crystal, symmetry, system, theory, longest La–X distance (X = first-shell neighbor) [Å], average lateral strain [%]
LaNiO4, P-1, -1% uniaxial strain along [001], DFT-PBEsol, 2.552, 0.377
orthorhombic lanthanum orthotantalate, #36, uniaxial strain ε = +2% along [010], DFT-r2SCAN, 3.018, -0.368
monoclinic Ba2LaNbO6, #12, uniaxial strain ε = -2% along [100], DFT-HSE06, 2.388, 0.593